Computed values

[PET-OMat-S (machine-learned potential)] Ag2PbTe3 (Imm2): lowest optical phonon at the zone centre (negative if imaginary) = 26.51 cm⁻¹
[LDA] double perovskite LiLa2NbO6: mean electron mass = 1.96 electron masses
[r2SCAN] TiCuZnAl (No. 47): lattice constant a = 3.776 Å, lattice constant b = 3.875 Å, lattice constant c = 3.890 Å, density = 5.945 g/cm³, mean distance to the nearest neighbour = 2.705 Å
[WC] Y3ZrN4 (No. 65): computed band gap = 0.0 eV